DFT results

| Compound | Space group | Case | Functional | E_strained − E_unstrained [meV/atom] | Average of the two in-plane principal stresses (tension taken as positive) [GPa] |
|---|---|---|---|---|---|
| yttrium scandium indium nitride (YSc2InN4) | P4/mmm | +2% equibiaxial strain in (001) | SOGGA | 11.11 | 7.055 |
| ordered Hg0.75Zn0.25Se0.25Te0.75 | Pmm2 | +1.6% equibiaxial strain in (001) | Stillinger-Weber (force field) | 2.826 | 0.906 |